Simulation summary

| compound | symmetry | theory | energy of mixing from Ga2S3 and Ga2Se3 in the Cm structure [meV/atom] |
|---|---|---|---|
| monoclinic Ga2Se2S | Cm, #8 | r2SCAN+D4 | 5.330 |